DFT results

Task: estimate the transition-state theory on r2SCAN+rVV10 result for the reaction RuO4 → RuO3* + O* at a full inhibitor layer of benzenethiol (bound by PhSH → C6H5S* + ½ H2; 5.4 per nm²), less one molecule per cell, on bare copper(111) (surface cell area 1.48 nm², p = 10 Pa) (remark: not checked against measurements; from a constrained structure, not a true saddle; the adsorbed precursor is ionized, so this holds only at about one per cell; the inhibitors move aside, over an unknown barrier; the top may be a constrained point on the way into the layer; with estimated vibrations).
Answer: log₁₀ of the Arrhenius prefactor for the surface reaction starting from the adsorbed state, in s⁻¹, at 250 °C 12.1 and base-10 logarithm of the unimolecular rate constant from the adsorbed state in s⁻¹ at 250 °C 4.0

Task: estimate the transition-state theory on r2SCAN+rVV10 result for the reaction O-H* + PH3 → O-PH2* + H2 on amorphous SiO₂ after drying, with exposed, strained Si and a free OH coverage of 1.4 per nm² (surface cell area 1.45 nm², p = 10 Pa) (remark: this method missed its lab check on sticking probabilities; one patch of a glass that a learned potential made; other bonds change too; the slab has a lower form; with estimated vibrations).
Answer: log₁₀ of the Arrhenius prefactor for the surface reaction starting from the adsorbed state, in s⁻¹, at 250 °C 11.4 and base-10 logarithm of the unimolecular rate constant from the adsorbed state in s⁻¹ at 250 °C -19.1

Q: What does transition-state theory on r2SCAN+rVV10 give for the reaction [C5H7O2]* + Hf(OiPr)4 → OiPr* + [C5H7O2]Hf(OiPr)3 (Hf(OiPr)4 = tetraisopropoxohafnium) at a full inhibitor layer of acetylacetone (enol) (bound by Hacac + NH2* → C5H7O2* + NH3; 3.4 per nm²), less one molecule per cell, on amorphous Si₃N₄ with 4.3 NH₂ and 4.3 NH per 100 Å² of surface (surface cell area 1.16 nm², p = 10 Pa) (remark: not checked against measurements; crowded by its periodic images; its edge-sharing tetrahedra may be unusually reactive; one patch of a glass that a learned potential made; the slab has a lower form; with estimated vibrations)?
A: The log₁₀ of the Arrhenius prefactor for the surface reaction starting from the adsorbed state, in s⁻¹, at 250 °C is 13.1 and the base-10 logarithm of the unimolecular rate constant from the adsorbed state in s⁻¹ at 250 °C is -16.2.

Task: estimate the transition-state theory on r2SCAN+rVV10 result for the reaction Ru(tmm)(CO)3 → Ru(tmm)(CO)2* + CO (Ru(tmm)(CO)3 = tricarbonyl(trimethylenemethane)ruthenium) at a full inhibitor layer of butanethiol (bound by BuSH + OH* → C4H9S* + H2O; 2.7 per nm²), less one molecule per cell, on amorphous TiO₂ with 4.1 OH/nm² (surface cell area 1.46 nm², p = 10 Pa) (remark: not checked against measurements; from a constrained structure, not a true saddle; one patch of a glass that a learned potential made; with estimated vibrations).
Answer: log₁₀ of the Arrhenius prefactor for the surface reaction starting from the adsorbed state, in s⁻¹, at 250 °C 12.7 and base-10 logarithm of the unimolecular rate constant from the adsorbed state in s⁻¹ at 250 °C -3.7

Q: What does transition-state theory on r2SCAN+rVV10 give for the reaction Mo(cht)(CO)3 → Mo(cht)(CO)2* + CO (Mo(cht)(CO)3 = tricarbonyl(cycloheptatriene)molybdenum) at a full inhibitor layer of acetic acid (bound by AcOH + OH* → C2H3O2* + H2O; 5.4 per nm²), less one molecule per cell, on amorphous Al₂O₃ with 7.2 OH/nm² (surface cell area 1.11 nm², p = 10 Pa) (remark: not checked against measurements; a spectator ligand has slipped on or left its metal; one patch of a glass that a learned potential made; the reference layer relaxed to a lower form; the slab has a lower form; with estimated vibrations)?
A: The log₁₀ of the Arrhenius prefactor for the surface reaction starting from the adsorbed state, in s⁻¹, at 250 °C is 11.8 and the base-10 logarithm of the unimolecular rate constant from the adsorbed state in s⁻¹ at 250 °C is -13.0.

Task: estimate the transition-state theory on r2SCAN+rVV10 result for the reaction [C2H3O2]* + WF6 → F* + [C2H3O2]WF5* at a full inhibitor layer of acetic acid (bound by AcOH → C2H3O2* + ½ H2; 5.6 per nm²) on clean TiN(100) surface (surface cell area 1.78 nm², p = 10 Pa) (remark: not checked against measurements; an unconfirmed saddle; its electronic state is in doubt; the adsorbed precursor is ionized, so this holds only at about one per cell; with estimated vibrations).
Answer: log₁₀ of the Arrhenius prefactor for the surface reaction starting from the adsorbed state, in s⁻¹, at 400 °C 10.9 and base-10 logarithm of the unimolecular rate constant from the adsorbed state in s⁻¹ at 400 °C 6.4

Task: estimate the transition-state theory on r2SCAN+rVV10 result for the reaction SiMe3(NMe2) → SiMe3* + NMe2* (SiMe3(NMe2) = (dimethylamino)trimethylsilane) on Mo(110), with half a layer of O in threefold hollows (2×1) (1.12 nm² cell, gas at 10 Pa) (remark: this method missed its lab check on sticking probabilities).
Answer: log₁₀ of the Arrhenius prefactor for the surface reaction starting from the adsorbed state, in s⁻¹, at 250 °C 11.7 and base-10 logarithm of the unimolecular rate constant from the adsorbed state in s⁻¹ at 250 °C 6.3

Task: estimate the transition-state theory on r2SCAN+rVV10 result for the reaction Hf(NMe2)4 → Hf(NMe2)3* + NMe2* (Hf(NMe2)4 = tetrakis(dimethylamido)hafnium) at a full inhibitor layer of aniline (bound by aniline → C6H6N* + ½ H2; 2.0 per nm²) on bare cobalt(0001) (surface cell area 1.47 nm², p = 10 Pa) (remark: not checked against measurements; the inhibitors move aside, over an unknown barrier; with estimated vibrations).
Answer: log₁₀ of the Arrhenius prefactor for the surface reaction starting from the adsorbed state, in s⁻¹, at 250 °C 9.9 and base-10 logarithm of the unimolecular rate constant from the adsorbed state in s⁻¹ at 250 °C 1.7

Task: estimate the transition-state theory on r2SCAN+rVV10 result for the reaction MoCl5 → MoCl4* + Cl* at a full inhibitor layer of pentanenitrile (bound by BuCN → C5H8N* + ½ H2; 2.7 per nm²) on bare tungsten(110) (surface cell area 1.48 nm², p = 10 Pa) (remark: not checked against measurements; an unconfirmed saddle; the inhibitors move aside, over an unknown barrier; with estimated vibrations).
Answer: log₁₀ of the Arrhenius prefactor for the surface reaction starting from the adsorbed state, in s⁻¹, at 400 °C 13.2 and base-10 logarithm of the unimolecular rate constant from the adsorbed state in s⁻¹ at 400 °C 10.7

Q: What does transition-state theory on r2SCAN+rVV10 give for the reaction Hf(NMe2)4 → Hf(NMe2)3* + NMe2* (Hf(NMe2)4 = tetrakis(dimethylamido)hafnium) at a full inhibitor layer of bis(dimethylamino)dimethylsilane (bound by SiMe2(NMe2)2 → SiC4H12N* + C2H6N*; 1.3 per nm²) on bare C54-TiSi2(001) (1.57 nm² cell, gas at 10 Pa) (remark: not checked against measurements; the inhibitors move aside, over an unknown barrier; the slab has a lower form; with estimated vibrations)?
A: The log₁₀ of the Arrhenius prefactor for the surface reaction starting from the adsorbed state, in s⁻¹, at 250 °C is 8.1 and the base-10 logarithm of the unimolecular rate constant from the adsorbed state in s⁻¹ at 250 °C is -22.0.

Q: What does transition-state theory on r2SCAN+rVV10 give for the reaction [C2H5O]* + Ru(tmm)(CO)3 → [C2H5O]Ru(tmm)(CO)2* + CO (Ru(tmm)(CO)3 = tricarbonyl(trimethylenemethane)ruthenium) at a full inhibitor layer of ethanol (bound by EtOH + OH* → C2H5O* + H2O; 5.9 per nm²), less one molecule per cell, on amorphous HfO₂ with 6.7 OH/nm² (surface cell area 1.19 nm², p = 10 Pa) (remark: not checked against measurements; a higher saddle may lie on the way; from a constrained structure, not a true saddle; one patch of a glass that a learned potential made; the constraint may raise the top; with estimated vibrations)?
A: The log₁₀ of the Arrhenius prefactor for the surface reaction starting from the adsorbed state, in s⁻¹, at 250 °C is 13.2 and the base-10 logarithm of the unimolecular rate constant from the adsorbed state in s⁻¹ at 250 °C is -18.2.

Task: estimate the transition-state theory on r2SCAN+rVV10 result for the reaction Ge2H6 → GeH2(GeH3)* + H* on Ge(100)-(2×1), with one H on each dimer atom (1.28 nm² cell, gas at 10 Pa) (remark: this method missed its lab check on sticking probabilities; with estimated vibrations).
Answer: log₁₀ of the Arrhenius prefactor for the surface reaction starting from the adsorbed state, in s⁻¹, at 250 °C 13.2 and base-10 logarithm of the unimolecular rate constant from the adsorbed state in s⁻¹ at 250 °C -5.2

Task: estimate the transition-state theory on r2SCAN+rVV10 result for the reaction BuSH → SH* + C4H9* (BuSH = butanethiol) on Ru(0001), with a full layer of H in fcc hollows (1.01 nm² cell, gas at 10 Pa) (remark: this method missed its lab check on sticking probabilities; with estimated vibrations).
Answer: log₁₀ of the Arrhenius prefactor for the surface reaction starting from the adsorbed state, in s⁻¹, at 250 °C 12.0 and base-10 logarithm of the unimolecular rate constant from the adsorbed state in s⁻¹ at 250 °C -2.2

Task: estimate the transition-state theory on r2SCAN+rVV10 result for the reaction [C4H9O3P]H* + Ru(EtCp)2 → [C4H9O3P]Ru(EtCp)* + EtCpH (Ru(EtCp)2 = bis(ethylcyclopentadienyl)ruthenium) at a full inhibitor layer of butylphosphonic acid (bound by BuPO3H2 + OH* → PC4H10O3* + H2O; 1.4 per nm²), less one molecule per cell, on W native oxide, modeled as a-WO₃ with 4.1 OH/nm² (surface cell area 1.46 nm², p = 10 Pa) (remark: not checked against measurements; one patch of a glass that a learned potential made; with estimated vibrations).
Answer: log₁₀ of the Arrhenius prefactor for the surface reaction starting from the adsorbed state, in s⁻¹, at 250 °C 13.2 and base-10 logarithm of the unimolecular rate constant from the adsorbed state in s⁻¹ at 250 °C -9.4

Q: What does transition-state theory on r2SCAN+rVV10 give for the reaction O-[C5H13O2Si]* + Hf(NMe2)4 → O-Hf(NMe2)3* + [C5H13O2Si]NMe2 (Hf(NMe2)4 = tetrakis(dimethylamido)hafnium) at a full inhibitor layer of trimethoxy(propyl)silane (bound by Si(nPr)(OMe)3 + H* → SiC5H13O2* + CH4O; 1.6 per nm²) on amorphous Ta₂O₅ with 4.7 OH/nm² (surface cell area 1.27 nm², p = 10 Pa) (remark: not checked against measurements; an unconfirmed saddle; one patch of a glass that a learned potential made; the slab has a lower form; with estimated vibrations)?
A: The log₁₀ of the Arrhenius prefactor for the surface reaction starting from the adsorbed state, in s⁻¹, at 250 °C is 8.5 and the base-10 logarithm of the unimolecular rate constant from the adsorbed state in s⁻¹ at 250 °C is -9.6.